Calculated properties

## ordered YTe0.25Se0.75At (Cm)
rev-vdW-DF2 results
formation energy: -1.58 eV per atom

## AgIr2Sn2 (P-3m1)
MACE-MPA-0 (machine-learned potential) results
formation energy: -0.05 eV per atom

## AlMo4Ru3 (P4/mmm)
HISS results
volume: 14.4 Å³ per atom

## Hf2Se4Te2Ti (P3m1), under +4.5% shear between [11-20] and [0001]
r2SCAN+D3(BJ) results
lowest optical phonon at the zone centre (negative if imaginary): 12.78 cm⁻¹

## BiCu4 (I4/m)
HSE06 results
calculated band gap: 0.00 eV

## ordered Cd0.5Zn0.5SiSb2 (I-4)
HSE06 results
hole mass (harmonic mean over directions): 0.138 m_e

## HfNbPd4 (Pmmm), on the lattice of TaNbPd4
r²SCAN results
resistivity at 300 K: 16.4 μΩ cm

## Cd3S2Se2Sn (Cmmm)
HSE06 results
volume: 22.7 Å³ per atom

## Na2Li4AsSb (Pmm2)
GGA-PBEsol results
remark: doubtful
mean electronic relative permittivity: 8.662
mean lattice thermal conductivity at 300 K: 1.236 W/(m K)
mean lattice thermal conductivity at 300 K with a single isotope of each element: 1.240 W/(m K)
long-wavelength refractive index (mean over directions): 2.943

## La2Zn2AsSbO2 (P4mm)
r²SCAN results
lowest optical phonon at the zone centre (negative if imaginary): 57.39 cm⁻¹

## Ru2Ni (C2/c)
HSE06 results
density of states within about 0.2 eV of the Fermi level: 0.653 states/eV per atom

## Ag3GeIn2 (P6/mmm)
GGA-PBEsol results
formation energy: 0.13 eV per atom

## GeSi5 (Imm2)
PET-OMAD-S (machine-learned potential) results
shear modulus (Hill average): 48.64 GPa
Young's modulus (Hill average): 122.3 GPa
Poisson's ratio (Hill average): 0.257
Vickers hardness (empirical estimate): 7.345 GPa
longitudinal speed of sound in a polycrystal: 7.177 km/s
transverse speed of sound in a polycrystal: 4.103 km/s

## CdS2SeZn2 (C222), +1.5% (001) biaxial strain, out-of-plane dimension fixed
HSE06 results
calculated band gap: 1.68 eV

## ZrAgPdAu (Pmmm)
HSE06 results
density of states within about 0.2 eV of the Fermi level: 0.525 states/eV per atom
mean Fermi velocity: 5.480 10⁵ m/s
shear modulus (Hill average): 27.97 GPa
Young's modulus (Hill average): 78.31 GPa
Poisson's ratio (Hill average): 0.400
longitudinal speed of sound in a polycrystal: 3.811 km/s

## ordered In0.8Al0.2P0.2As0.8 (Imm2)
AM05 results
formation energy: -0.25 eV per atom

## ordered Ca2AsCl0.5I0.5 (R-3m)
mBEEF results
formation energy: -1.72 eV per atom

## CrIr5 (Cmmm)
r²SCAN results
density of states within about 0.2 eV of the Fermi level: 0.728 states/eV per atom
spin polarisation near the Fermi level: 22.77 %
largest spin moment on one atom: 2.341 μB

## Mg3MoP4 (Pmn21), -0.5% uniaxial strain along [100]
HSE06 results
calculated smallest direct gap: 1.435 eV
energy relative to the unstrained cell: 0.078 meV/atom
uniaxial stress, positive in tension: -0.223 GPa

## HSeTl (Pm)
rev-vdW-DF2 results
density: 6.653 g/cm³
mean distance to the nearest neighbour: 2.102 Å
lattice constant a: 4.042 Å
lattice constant b: 4.532 Å
lattice constant c: 4.114 Å
β of the conventional cell: 109.6 °

## BiRh2SbZr2 (P-4m2)
B1WC results
calculated band gap: 1.78 eV

## BIN2Sr2 (R-3m)
PET-OMat-S (machine-learned potential) results
elastic constant C44: 8.89 GPa
Poisson's ratio (Hill average): 0.329
longitudinal speed of sound in a polycrystal: 3.993 km/s
transverse speed of sound in a polycrystal: 2.015 km/s
elastic Debye temperature: 233.6 K

## Ga2IrPdSr (I-4m2)
GGA-PBEsol results
calculated band gap: 0.00 eV

## Cu3Ge2SiTi3 (P-62m)
r2SCAN+D3(BJ) results
formation energy: -0.51 eV per atom

## Ga4TeSe2S (Pm)
MACE-MPA-0+D3(BJ) (machine-learned potential) results
remark: without LO-TO splitting
highest zone-center phonon frequency: 298 cm⁻¹

## ordered Hf0.5Ti0.5SiS4 (I-4m2)
GGA-PBEsol results
formation energy: -0.95 eV per atom

## InPS3Se (P1), uniaxial [001] strain of +1.5%
PET-OMAD-S+D3(BJ) (machine-learned potential) results
energy relative to the unstrained cell: 0.617 meV/atom
uniaxial stress, positive in tension: 0.579 GPa

## dihafnium nitride (Pnnm)
vdW-DF-cx results
density of states within about 0.2 eV of the Fermi level: 0.465 states/eV per atom

## Sr2YSbO6 (C2/m)
MACE-MPA-0 (machine-learned potential) results
shear modulus (Hill average): 65.21 GPa
Young's modulus (Hill average): 167.4 GPa
Poisson's ratio (Hill average): 0.284
longitudinal speed of sound in a polycrystal: 6.260 km/s
transverse speed of sound in a polycrystal: 3.441 km/s
elastic Debye temperature: 468.0 K

## calcium tungstate (P2/c), (100)-plane biaxial strain: -1.6%
GGA-PBEsol results
calculated band gap: 3.44 eV

## La4N2Te3 (C2/c), on the lattice of La4N2Se3
PET-OMAD-S (machine-learned potential) results
remark: without LO-TO splitting
highest zone-center phonon frequency: 479 cm⁻¹

## AlCNbZr (P-6m2)
r²SCAN results
resistivity from phonons at 300 K (in the basal plane): 34.05 μΩ cm
resistivity from phonons at 300 K (along c): 60.05 μΩ cm
electron-phonon coupling constant λ: 0.385
electrons' mean free path at 300 K: 6.116 nm